## PbSc2S4 (R-3m, #166)
r2SCAN+rVV10 results
lowest optical phonon at the zone centre (negative if imaginary): 62.03 cm⁻¹

## LaRu2GeP (I4mm, #107)
HSE06 results
elastic constant C33: 159.5 GPa
elastic constant C44: 90.84 GPa
Poisson's ratio (Hill average): 0.221
longitudinal speed of sound in a polycrystal: 5.561 km/s
transverse speed of sound in a polycrystal: 3.330 km/s
elastic Debye temperature: 421.6 K

## Te2SeSO8 (Cm)
MACE-MPA-0 (machine-learned potential) results
formation energy: -1.2 eV per atom

## W2CoIr3 (R-3m)
PBEsol results
remark: not the ground state
elastic constant C13: 203.3 GPa
elastic constant C33: 607.6 GPa
elastic constant C44: 128.3 GPa
largest spin moment on one atom: 0.899 μB
Poisson's ratio (Hill average): 0.297
longitudinal speed of sound in a polycrystal: 5.297 km/s